LuPd₂Au in C2/m, No. 12
functional: DFT-HSE06
near-Fermi-level density of states (DOS, window half-width ≈ 0.4 eV): 0.175 states/eV per atom

K2FeGeTe4 in I-42m, -0.5% uniaxial strain along [001]
functional: DFT-HSE06
remark: doubtful: the cell isn't fully relaxed
calculated band-gap energy: 0.88 eV

Re₄S₄TeSe₃ in R3m, No. 160
functional: MACE-MPA-0 (machine-learned potential)
bulk elastic modulus: 98 GPa

Zn2Hg2SeS2Te in Pm
functional: DFT-r2SCAN
avg. distance from Zn to its 4 NNs: 2.485 angstrom

W₂Ti₃C₅ in P-6m2, No. 187
functional: DFT (LDA)
average volume per atom: 10.2 Å3/atom

Zr₂N₂Se in P6₃/mmc, No. 194, under biaxial strain of -0.5% in the (0001) plane
functional: DFT-PBEsol
remark: without LO-TO splitting
top zone-centre optical mode: 625 cm⁻¹

rock-salt MgSe in Fm-3m, No. 225
functional: PBEsol+D3
average volume per atom: 19.8 Å3/atom

MgScCu₂Ga₂ in P-3m1, No. 164
functional: r2SCAN+D3(BJ)-ATM+SOC
formation enthalpy: -0.39 eV/atom

CO₂ in C2, No. 5, under biaxial strain of -2% in the (001) plane
functional: DD-r2SCANH
calculated band-gap energy: 12.53 eV

ScTiAl6 in Fm-3m
functional: LAK
average volume per atom: 16.4 Å3/atom

Ti₅Te in Cmmm, No. 65, under an applied pressure of 4 GPa
functional: DFT-HSE06
average volume per atom: 17.0 Å3/atom

ordered Sn₀.₈Ge₀.₂Te in I4, No. 79, [100], [001] shear strain component = +2.25%
functional: PET-OMat-S (machine-learned potential)
frequency of the lowest Γ-point optical mode (negative values denote imaginary frequencies): 37.84 cm⁻¹

Co₈Al₃C in P422, No. 89
functional: AM05
near-Fermi-level density of states (DOS, window half-width ≈ 0.4 eV): 1.212 states/eV per atom
spin polarisation near the Fermi level: -55.81 %
highest spin magnetic moment among all atomic sites: 1.027 Bohr magnetons

Sc3MoRu4 in P4/mmm
functional: SevenNet-0 (machine-learned potential)
c44: 40.79 GPa
Poisson's ratio (Hill): 0.391
polycrystalline longitudinal sound velocity: 5.400 km s⁻¹
polycrystalline transverse sound velocity: 2.283 km s⁻¹
ΘD (elastic): 304.2 K

Au₂Ge₂BiSb in Pm, No. 6
functional: TPSS
remark: doubtful: it includes the strain energy of another functional's geometry
mixing enthalpy with respect to P3m1 AuGeBi and P3m1 AuGeSb: 4.712 meV per atom

Sc3S2 in R-3m
functional: DFT-r2SCAN
bulk resistivity at room temperature: 88.6 uOhm cm